DFT results

| Crystal | Case | Method | Remark | Result |
|---|---|---|---|---|
| cleavage of SiH3CH3* into SiH2CH3* + H* on a NbSi2(10-12) slab terminated by Si and pre-covered by 3.9 N(CH3)2 per nm² | surface cell area 1.53 nm² | optB88-vdW//rev-vdW-DF2 | the same calculation in rev-vdW-DF2 missed its lab check on clean surfaces' barriers; the surface itself rearranges; the layer rearranges into a higher form than its reference, and a lower one may exist | reverse barrier referenced to the products adsorbed separately 0.86 eV |
| SiH3CH3* → SiH2CH3* + H* step on a CoSi(100) slab with Co/Si termination and 0.6 iPr-dad per nm² already adsorbed | 1.56 nm² cell, iPr-dad: 1,4-diisopropyl-1,4-diazabutadiene | rev-vdW-DF2 | this method missed its lab check on clean surfaces' barriers | reverse barrier referenced to the products adsorbed separately 0.78 eV; transition-state energy relative to the gas-phase reactant -1.02 eV |
| elementary step H2(ads) + Cl(ads) → HCl(ads) + H(ads) on Al/Rh-terminated RhAl(110) at a precoverage of 6.9 Cl nm⁻² | surface cell area 1.01 nm² | optB88-vdW//rev-vdW-DF2 | the same calculation in rev-vdW-DF2 missed its lab check on clean surfaces' barriers; an adsorbed state may be short-lived | reverse barrier referenced to the products adsorbed separately 0.45 eV |
| dissociation of adsorbed CH3CH2OH into CH3CH2O* and H* on Ru(0001) bearing 1.3 2,3-dimethyl-1,3-butadiene per nm² | 1.59 nm² cell, dmbd: 2,3-dimethylbutadiene | RPBE//rev-vdW-DF2 | - | reverse barrier referenced to the products adsorbed separately 1.32 eV |
| bond-breaking step HCOOH* → HCOO* + hydrogen adatom on iridium (111) with a preadsorbed CH2CHCH2 density of 2.9 nm⁻² | surface cell area 1.03 nm² | RPBE//rev-vdW-DF2 | - | reverse barrier referenced to the products adsorbed separately 0.50 eV; ΔΔE_TS (covered − clean, each vs. gas phase) 0.19 eV |
| splitting of surface-bound SiH2I2 into adsorbed SiHI2 and one hydrogen adatom on the silicon-terminated (112) face of tetragonal WSi2 precovered with 12.9 oxygen atoms per square nanometer | surface cell area 1.24 nm² | r2SCAN+rVV10//rev-vdW-DF2 | the same calculation in rev-vdW-DF2 missed its lab check on clean surfaces' barriers; the surface itself rearranges; may include a further rebuilding of the surface | reverse barrier referenced to the products adsorbed separately 1.68 eV; transition-state energy relative to the gas-phase reactant 0.44 eV |
| reaction SiH3Cl* → SiH3* + Cl* on Ru/Si-terminated CsCl-type RuSi(110) precovered with 7.2 Cl per nm² | surface cell area 0.97 nm² | optB88-vdW//rev-vdW-DF2 | the same calculation in rev-vdW-DF2 missed its lab check on clean surfaces' barriers; the saddle has no imaginary mode on a rigid slab; the surface itself rearranges; the layer rearranges into a higher form than its reference, and a lower one may exist | reverse barrier referenced to the products adsorbed separately 0.61 eV; transition-state energy relative to the gas-phase reactant 0.12 eV; ΔΔE_TS (covered − clean, each vs. gas phase) 0.79 eV |
| decomposition of SiH2I2* to SiHI2* + H* over Ni/Si-terminated NiSi(111) in the presence of preadsorbed atomic chlorine (6.9 atoms/nm²) | surface cell area 1.16 nm² | optB88-vdW//rev-vdW-DF2 | the same calculation in rev-vdW-DF2 missed its lab check on clean surfaces' barriers; the layer rearranges into a higher form than its reference, and a lower one may exist | reverse barrier referenced to the products adsorbed separately 0.53 eV |
| reaction Si2H6* → SiH3SiH2* + H* on Ni-terminated δ-Ni2Si(100) (axes b < a < c) precovered with 2.9 PF3 per nm² | surface cell area 1.05 nm² | RPBE//rev-vdW-DF2 | the layer rearranges into a higher form than its reference, and a lower one may exist | reverse barrier referenced to the products adsorbed separately 0.17 eV; transition-state energy relative to the gas-phase reactant -1.43 eV; ΔΔE_TS (covered − clean, each vs. gas phase) 0.59 eV |
| the reaction Al(CH3)3* → Al(CH3)2* + CH3* on Al-terminated RuAl(100) precovered with 1.9 tmm per nm² | 1.07 nm² cell, tmm: trimethylenemethane | RPBE//rev-vdW-DF2 | - | reverse barrier referenced to the products adsorbed separately 0.90 eV |
| Cl loss from MoOCl* to give MoO* and Cl* on the Si-terminated (110) facet of Mo3Si already carrying 14.8 Si adatoms per nm² | surface cell area 1.35 nm² | optB88-vdW//rev-vdW-DF2 | the same calculation in rev-vdW-DF2 missed its lab check on clean surfaces' barriers; the surface itself rearranges; an adsorbed state may be short-lived; the layer rearranges into a higher form than its reference, and a lower one may exist; the layer has a lower arrangement that the search missed | reverse barrier referenced to the products adsorbed separately 0.52 eV |
| the reaction CH3CH2OH* → CH3CHOH* + H* on Mo(110) precovered with 10.7 O per nm² | 1.12 nm² cell | rev-vdW-DF2 | this method missed its lab check on clean surfaces' barriers; the layer rearranges into a lower form than its reference; the layer has a lower arrangement that the search missed | reverse barrier referenced to the products adsorbed separately 1.08 eV |
| SiHCl3* dissociation to SiHCl2* + Cl* on the Si-terminated (011) surface of MnP-type RhSi, axes ordered b < a < c, with a precoverage of 12.6 Si per nm² | surface cell area 1.58 nm² | RPBE//rev-vdW-DF2 | the surface itself rearranges; the search may have missed a lower arrangement of the layer; the saddle is mainly another motion than the bond's breaking | reverse barrier referenced to the products adsorbed separately 1.50 eV |
| AlH(CH3)2* ⟶ AlH(CH3)* + CH3* on Al/Ni-terminated NiAl(110) with an acetylacetonate areal density of 2.4 per nm² | 1.64 nm² cell, acac: acetylacetonate | optB88-vdW//rev-vdW-DF2 | the same calculation in rev-vdW-DF2 missed its lab check on clean surfaces' barriers | reverse barrier referenced to the products adsorbed separately 0.71 eV; transition-state energy relative to the gas-phase reactant -1.21 eV |
| reaction Ti(CH3)Cl* → TiCl* + CH3* on Al-terminated Al3Ti(110) precovered with 5.7 Al(CH3) per nm² | surface cell area 1.4 nm² | optB88-vdW//rev-vdW-DF2 | the same calculation in rev-vdW-DF2 missed its lab check on clean surfaces' barriers; the layer rearranges into a lower form than its reference; the layer has a lower arrangement that the search missed; the saddle has no imaginary mode on a rigid slab; the search may have missed a lower arrangement of the layer | reverse barrier referenced to the products adsorbed separately 0.83 eV |
| surface reaction CH3CH2OH(ads) + F(ads) → CH3CH2O(ads) + HF(ads) on Rh(111) bearing 9.9 preadsorbed F per nm² | surface cell area 1.01 nm² | rev-vdW-DF2 | this method missed its lab check on clean surfaces' barriers; an adsorbed state may be short-lived | reverse barrier referenced to the products adsorbed separately 1.11 eV |